compound  system  method  remark  ¹⁷O quadrupolar coupling constant C_Q [MHz]  EFG asymmetry parameter η
low-density non-crystalline InGaZnO4 (mass density 5.53 g/cm³)  O atom (bonded to 1 In, 1 Ga and 2 Zn; 2.91 Å from the defect) at an O vacancy holding one H (charge +1; as H on metal; the missing O was bonded to 1 Ga and 2 Zn; nearest metals Ga at 1.7 Å, Zn at 1.8 Å, Zn at 2.4 Å, Zn at 3.3 Å and Zn at 3.4 Å)  DFT-r2SCAN  such values missed their lab check; a learned potential made the glass  2.78  0.39